DFT results

Formula	Symmetry	Method	Opposite-spin valence band edge below the VBM [eV]	Width of the fully spin-polarized energy window above the CBM [eV]
UNaI₄	C2/m, No. 12	r²SCAN+rVV10	1.94	0.62
Rb3CaF6	P-1	r²SCAN	0.03	5.77
PuLiBr₅	C2/c, No. 15	r²SCAN+U	0.14	1.26
Tl2NpF6	Cmcm	r²SCAN+U	0.96	0.61
TcPuF₇	P2₁, No. 4	r²SCAN+U	1.49	1.32
UTlSeS₂	Pmmn, No. 59	r²SCAN+rVV10	0.01	0.87
FeSb₃P₆O₂₄	R3, No. 146	r²SCAN+U	0.01	0.11
CuI₂O₆	P2₁/m, No. 11	r²SCAN+rVV10	0.41	1.59
CrSnSe3	R-3	r²SCAN+rVV10	0.20	0.19
IrIn₂Na₂O₆	C2/m, No. 12	r²SCAN	0.31	1.60
kukharenkoite-(Ce) (Ba₂CeC₃O₉F)	-	r²SCAN+U	1.72	0.88
IrRb₃F₇	Cm, No. 8	r²SCAN	0.27	2.53
CoK₂F₆	Fm3̄m, No. 225	r²SCAN+U	0.43	0.38
VCrLi₂O₄	P2/m, No. 10	r²SCAN+U	0.72	0.95
PdHgLiF₆	P4₂nm, No. 102	r²SCAN	0.80	0.52
CeYH2I4	P-6m2	r²SCAN+rVV10	1.35	0.67